Calculated properties

Q: What does HSE06 band edges on the r2SCAN+rVV10 line-up give for a zero-bias junction of FE HfO₂(001) (Pca2_1) with Zr-terminated ZrN(111) on both sides (tFE = 8 cation layers, B1-ZrN strained to the FE lattice, abrupt monodomain model, P vs. cubic fluorite) (remark: this method missed its lab check; the electrode is strained by up to 6.9%)?
A: The electron injection barrier at the electrode from which the polarization points away is 1.59 eV, the electron SBH at the interface on the head side of the polarization vector is 1.06 eV, the hole barrier height for polarization directed away from the interface is 4.51 eV and the Schottky barrier for holes ΦBp (P toward the contact) is 5.05 eV.

Q: What does PBEsol with a finer k-mesh on r2SCAN+rVV10 geometries give for a ferroelectric Pca2_1 Hf₀.₅Zr₀.₅O₂(001) film sandwiched between W(110) electrodes under short-circuit conditions (8 cation planes thick, ordered alloy, bcc W strained to fit the film, abrupt single-domain model, polarization counted from cubic fluorite, with 1 O added for each outermost cation at its top interface, polarized toward the top interface) (remark: the same calculation in HSE06 missed its lab check)?
A: The electron injection barrier at the electrode from which the polarization points away is 1.29 eV, the electron SBH at the interface on the head side of the polarization vector is 1.22 eV, the hole barrier height for polarization directed away from the interface is 2.74 eV and the Schottky barrier for holes ΦBp (P toward the contact) is 2.81 eV.

Task: estimate the LDA on r2SCAN+rVV10 geometries result for a short-circuited TaC(111)/Al₀.₆₇Sc₀.₃₃N(0001)/TaC(111) capacitor with a wurtzite film and C-terminated electrodes (8 cation layers, ordered alloy whose minority cations form zigzag chains, rocksalt TaC pseudomorphic to the film, single ferroelectric domain, abrupt junctions) (remark: the same calculation in HSE06 missed its lab check).
Answer: electron injection barrier at the electrode from which the polarization points away 1.42 eV, electron SBH at the interface on the head side of the polarization vector 1.77 eV, hole barrier height for polarization directed away from the interface 1.41 eV and Schottky barrier for holes ΦBp (P toward the contact) 1.07 eV

Task: estimate the PBEsol on r2SCAN+rVV10 geometries result for the Mo(110)/w-AlN(0001)/Mo(110) capacitor in short circuit (10 cation layers, mismatch taken up by straining the bcc Mo, abrupt interfaces, no domain walls) (remark: the same calculation in HSE06 missed its lab check).
Answer: electron injection barrier at the electrode from which the polarization points away 1.85 eV, electron SBH at the interface on the head side of the polarization vector 2.45 eV, hole barrier height for polarization directed away from the interface 2.38 eV and Schottky barrier for holes ΦBp (P toward the contact) 1.78 eV

Task: estimate the RPBE on r2SCAN+rVV10 geometries result for a shorted capacitor of wurtzite Al0.67Sc0.33N (0001) between Ti-ended TiN(111) electrodes (16 cation planes thick, ordered alloy with zigzag chains of the rarer cation, rock-salt TiN strained to fit the film, abrupt single-domain model) (remark: the same calculation in HSE06 missed its lab check; the electrode is strained by up to 5.6%).
Answer: electron injection barrier at the electrode from which the polarization points away 0.56 eV, electron SBH at the interface on the head side of the polarization vector 1.58 eV, hole barrier height for polarization directed away from the interface 2.44 eV and Schottky barrier for holes ΦBp (P toward the contact) 1.42 eV

Q: What does HSE06 band edges on the r2SCAN+rVV10 line-up give for a ferroelectric Pca2_1 Hf₀.₅Zr₀.₅O₂(001) film sandwiched between Zr(0001) electrodes under short-circuit conditions (8 cation layers, ordered alloy, hcp Zr strained to match the film, abrupt interfaces, single domain, polarization referenced to cubic fluorite) (remark: this method missed its lab check; the electrode is strained by up to 6.6%; an electrode reconstructed)?
A: The electron injection barrier at the electrode from which the polarization points away is 1.32 eV, the electron SBH at the interface on the head side of the polarization vector is 1.76 eV, the hole barrier height for polarization directed away from the interface is 4.45 eV and the Schottky barrier for holes ΦBp (P toward the contact) is 4.00 eV.

Q: What does LDA on r2SCAN+rVV10 geometries give for a ferroelectric Pca2_1 Hf₀.₅Zr₀.₅O₂(001) film sandwiched between Mo(110) electrodes under short-circuit conditions (8 cation layers thick, ordered alloy, bcc Mo strained to match the film, abrupt interfaces, single domain, polarization relative to cubic fluorite, 1/2 extra O per outermost cation at the top interface, P pointing toward that interface) (remark: the same calculation in HSE06 missed its lab check)?
A: The electron injection barrier at the electrode from which the polarization points away is 1.30 eV, the electron SBH at the interface on the head side of the polarization vector is 1.22 eV, the hole barrier height for polarization directed away from the interface is 2.69 eV and the Schottky barrier for holes ΦBp (P toward the contact) is 2.77 eV.

Task: estimate the HSE06 band edges on the r2SCAN+rVV10 line-up result for a short-circuited NbN(111)/GaN(0001)/NbN(111) capacitor with a wurtzite film and N-terminated electrodes (sharp-interface monodomain model, 8 cation planes, NbN (NaCl prototype, Fm-3m) strained to the film's in-plane cell) (remark: this method missed its lab check; in GaN, electron barriers came out too high and hole barriers too low).
Answer: electron injection barrier at the electrode from which the polarization points away 1.90 eV, electron SBH at the interface on the head side of the polarization vector 1.46 eV, hole barrier height for polarization directed away from the interface 1.37 eV and Schottky barrier for holes ΦBp (P toward the contact) 1.81 eV

Q: What does HSE06 band edges on the r2SCAN+rVV10 line-up give for a shorted capacitor of wurtzite AlN (0001) between Pt(111) electrodes (8 cation planes thick, fcc Pt strained to fit the film, abrupt single-domain model) (remark: this method missed its lab check; an electrode reconstructed)?
A: The electron injection barrier at the electrode from which the polarization points away is 3.57 eV, the electron SBH at the interface on the head side of the polarization vector is 3.56 eV, the hole barrier height for polarization directed away from the interface is 2.09 eV and the Schottky barrier for holes ΦBp (P toward the contact) is 2.10 eV.

Task: estimate the PBEsol on r2SCAN+rVV10 geometries result for a shorted capacitor of tetragonal (P4mm) PbTiO3 (001) between RuO2-ended SrRuO3(001) electrodes (25 cation planes thick, ending in PbO, cubic perovskite SrRuO3 strained to fit the film, abrupt single-domain model) (remark: the same calculation in HSE06 missed its lab check; carriers spilled into the film in r2SCAN+rVV10, so barriers and fields reflect a pinned band edge, not the interface).
Answer: electron injection barrier at the electrode from which the polarization points away 1.05 eV, electron SBH at the interface on the head side of the polarization vector -0.15 eV, hole barrier height for polarization directed away from the interface 0.61 eV and Schottky barrier for holes ΦBp (P toward the contact) 1.80 eV

Task: estimate the PBEsol with a finer k-mesh on r2SCAN+rVV10 geometries result for a shorted capacitor of polar (Pca21) Hf0.5Zr0.5O2 (111) between Cr(111) electrodes (6 cation planes thick, ordered alloy, bcc Cr strained to fit the film, abrupt single-domain model, polarization counted from cubic fluorite) (remark: the same calculation in HSE06 missed its lab check; the electrode is strained by up to 6.0%; sensitive to spin).
Answer: electron injection barrier at the electrode from which the polarization points away 0.89 eV, electron SBH at the interface on the head side of the polarization vector 1.25 eV, hole barrier height for polarization directed away from the interface 3.14 eV and Schottky barrier for holes ΦBp (P toward the contact) 2.78 eV

Q: What does TASK on r2SCAN+rVV10 geometries give for a short-circuited HfN(111)/AlN(0001)/HfN(111) capacitor with a wurtzite film and N-terminated electrodes (sharp-interface monodomain model, 8 cation planes, HfN (NaCl prototype, Fm-3m) strained to the film's in-plane cell) (remark: the same calculation in HSE06 missed its lab check)?
A: The electron injection barrier at the electrode from which the polarization points away is 1.62 eV, the electron SBH at the interface on the head side of the polarization vector is 3.39 eV, the hole barrier height for polarization directed away from the interface is 4.43 eV and the Schottky barrier for holes ΦBp (P toward the contact) is 2.66 eV.

Task: estimate the r2SCAN+rVV10 result for a short-circuited capacitor of tetragonal P4mm KNbO₃(001) with TiC(001) electrodes (16 cation planes thick, ending in NbO2 below and KO above, rock-salt TiC strained to fit the film, abrupt single-domain model, polarized toward the top interface) (remark: the same calculation in HSE06 missed its lab check; the electrode is strained by up to 8.1%; sensitive to the k-mesh; carriers spilled into the film in r2SCAN+rVV10, so barriers and fields reflect a pinned band edge, not the interface).
Answer: electron injection barrier at the electrode from which the polarization points away 0.09 eV, electron SBH at the interface on the head side of the polarization vector -0.52 eV, hole barrier height for polarization directed away from the interface 1.88 eV and Schottky barrier for holes ΦBp (P toward the contact) 2.50 eV

Q: What does spin-polarized r2SCAN+rVV10 on geometries relaxed without spin give for a short-circuited thin-film capacitor of (001)-oriented P4mm PbZr₀.₅Ti₀.₅O₃ contacted by the VO₂ planes of two SrVO₃(001) electrodes (17 cation planes thick, ending in PbO, ordered alloy, cubic perovskite SrVO3 strained to fit the film, abrupt single-domain model) (remark: the same calculation in HSE06 missed its lab check; sensitive to spin; a band edge is near the Fermi level in r2SCAN+rVV10, so carriers may spill into the film)?
A: The electron injection barrier at the electrode from which the polarization points away is 1.56 eV, the electron SBH at the interface on the head side of the polarization vector is 0.49 eV, the hole barrier height for polarization directed away from the interface is 1.25 eV and the Schottky barrier for holes ΦBp (P toward the contact) is 2.32 eV.

Task: estimate the PBEsol with a finer k-mesh on r2SCAN+rVV10 geometries result for a short-circuited RuO₂(101)/GaN(0001)/RuO₂(101) capacitor with a wurtzite film and O-terminated electrodes (8 cation layers, rutile RuO₂ strained to match the film, single-domain state) (remark: the same calculation in HSE06 missed its lab check; the electrode is strained by up to 5.2%; an electrode reconstructed; an interface reacted; in GaN, electron barriers came out too high and hole barriers too low).
Answer: electron injection barrier at the electrode from which the polarization points away 1.33 eV, electron SBH at the interface on the head side of the polarization vector 0.62 eV, hole barrier height for polarization directed away from the interface 0.62 eV and Schottky barrier for holes ΦBp (P toward the contact) 1.33 eV

Task: estimate the PBEsol on r2SCAN+rVV10 geometries result for an MFM capacitor at 0 V (ferroelectric: tetragonal P4mm BaTiO₃ (001), both electrodes: Au (001)) (16 cation planes thick, ending in TiO2 below and BaO above, fcc Au strained to fit the film, abrupt single-domain model, polarized toward the top interface) (remark: the same calculation in HSE06 missed its lab check; sensitive to the k-mesh; a band edge is near the Fermi level in r2SCAN+rVV10, so carriers may spill into the film).
Answer: electron injection barrier at the electrode from which the polarization points away 0.11 eV, electron SBH at the interface on the head side of the polarization vector 0.27 eV, hole barrier height for polarization directed away from the interface 1.72 eV and Schottky barrier for holes ΦBp (P toward the contact) 1.56 eV

Task: estimate the PBEsol on r2SCAN+rVV10 geometries result for a shorted capacitor of wurtzite AlN (0001) between Ni(110) electrodes (8 cation planes thick, fcc Ni strained to fit the film, abrupt single-domain model) (remark: the same calculation in HSE06 missed its lab check).
Answer: electron injection barrier at the electrode from which the polarization points away 2.85 eV, electron SBH at the interface on the head side of the polarization vector 2.33 eV, hole barrier height for polarization directed away from the interface 1.35 eV and Schottky barrier for holes ΦBp (P toward the contact) 1.87 eV

Task: estimate the LDA on r2SCAN+rVV10 geometries result for a shorted capacitor of polar (Pca21) Hf0.5Zr0.5O2 (111) between Ru(0001) electrodes (6 cation planes thick, ordered alloy, hcp Ru strained to fit the film, abrupt single-domain model, polarization counted from cubic fluorite, with 1/2 O removed and 1/2 F added for each outermost cation at its top interface, polarized toward the top interface) (remark: the same calculation in HSE06 missed its lab check).
Answer: electron injection barrier at the electrode from which the polarization points away 1.46 eV, electron SBH at the interface on the head side of the polarization vector 1.55 eV, hole barrier height for polarization directed away from the interface 2.48 eV and Schottky barrier for holes ΦBp (P toward the contact) 2.39 eV

Task: estimate the RPBE on r2SCAN+rVV10 geometries result for the SrNbO₃(001)/wz-Al₀.₆₇Sc₀.₃₃N(0001)/SrNbO₃(001) heterostructure in short circuit with SrO electrode termination at both interfaces (8 cation planes thick, ordered alloy with zigzag chains of the rarer cation, cubic perovskite SrNbO3 strained to fit the film, abrupt single-domain model) (remark: the same calculation in HSE06 missed its lab check; an electrode reconstructed; carriers spilled into the film in r2SCAN+rVV10, so barriers and fields reflect a pinned band edge, not the interface).
Answer: electron injection barrier at the electrode from which the polarization points away 1.21 eV, electron SBH at the interface on the head side of the polarization vector -0.94 eV, hole barrier height for polarization directed away from the interface 0.87 eV and Schottky barrier for holes ΦBp (P toward the contact) 3.01 eV

Q: What does TASK on r2SCAN+rVV10 geometries give for an MFM capacitor at 0 V (ferroelectric: tetragonal P4mm PbTiO₃ (001), both electrodes: Pt (001)) (17 cation planes thick, ending in PbO, fcc Pt strained to fit the film, abrupt single-domain model, with La in place of all the outermost cations at its top interface, polarized away from the top interface) (remark: the same calculation in HSE06 missed its lab check; a band edge is near the Fermi level in r2SCAN+rVV10, so carriers may spill into the film)?
A: The electron injection barrier at the electrode from which the polarization points away is 2.12 eV, the electron SBH at the interface on the head side of the polarization vector is 1.15 eV, the hole barrier height for polarization directed away from the interface is 0.41 eV and the Schottky barrier for holes ΦBp (P toward the contact) is 1.38 eV.

Q: What does r2SCAN+rVV10 give for a short-circuited capacitor of tetragonal P4mm BaTiO₃(001) with O-terminated RuO₂(110) electrodes (11 cation planes thick, ending in BaO, rutile RuO2 strained to fit the film, single domain) (remark: the same calculation in HSE06 missed its lab check; an interface reacted; sensitive to spin)?
A: The electron injection barrier at the electrode from which the polarization points away is 0.83 eV, the electron SBH at the interface on the head side of the polarization vector is 0.79 eV, the hole barrier height for polarization directed away from the interface is 1.38 eV and the Schottky barrier for holes ΦBp (P toward the contact) is 1.41 eV.

Task: estimate the PBEsol in Quantum ESPRESSO on r2SCAN+rVV10 geometries result for a Pca2_1 HfO₂(001) ferroelectric capacitor with Co-terminated CoSi₂(001) electrodes under short-circuit boundary conditions (film thickness 8 cation planes, fluorite-structured CoSi₂ strained in-plane to match the film, atomically sharp interfaces, single-domain state, P measured from cubic fluorite) (remark: the same calculation in HSE06 missed its lab check; the electrode is strained by up to 5.6%).
Answer: electron injection barrier at the electrode from which the polarization points away 1.72 eV, electron SBH at the interface on the head side of the polarization vector 2.87 eV, hole barrier height for polarization directed away from the interface 2.76 eV and Schottky barrier for holes ΦBp (P toward the contact) 1.61 eV

Task: estimate the LDA on r2SCAN+rVV10 geometries result for a shorted capacitor of polar (Pca21) HfO2 (001) between N-ended NbN(111) electrodes (8 cation planes thick, rock-salt NbN strained to fit the film, abrupt single-domain model, polarization counted from cubic fluorite) (remark: the same calculation in HSE06 missed its lab check; an electrode reconstructed).
Answer: electron injection barrier at the electrode from which the polarization points away 2.68 eV, electron SBH at the interface on the head side of the polarization vector 3.58 eV, hole barrier height for polarization directed away from the interface 1.72 eV and Schottky barrier for holes ΦBp (P toward the contact) 0.83 eV

Task: estimate the HSE06 band edges on the r2SCAN+rVV10 line-up result for a shorted capacitor of wurtzite AlN (0001) between Co(0001) electrodes (8 cation planes thick, hcp Co strained to fit the film, abrupt single-domain model) (remark: this method missed its lab check; an electrode reconstructed).
Answer: electron injection barrier at the electrode from which the polarization points away 2.95 eV, electron SBH at the interface on the head side of the polarization vector 3.10 eV, hole barrier height for polarization directed away from the interface 2.72 eV and Schottky barrier for holes ΦBp (P toward the contact) 2.57 eV